Simulation summary

formula	symmetry	functional	stiffness matrix element C33 [GPa]	stiffness matrix element C44 [GPa]	Voigt-Reuss-Hill Poisson ratio ν_VRH	longitudinal acoustic velocity (polycrystalline average) [km s⁻¹]	v_t (polycrystal) [km s⁻¹]	Debye temperature from elastic constants [K]
Pt2NiCuAl2	R3m	DFT-PBEsol	179.9	5.89	0.481	3.986	0.753	101.8
TaW2Mo5	#139	DFT-PBEsol	492.7	103.4	0.312	5.719	2.988	397.9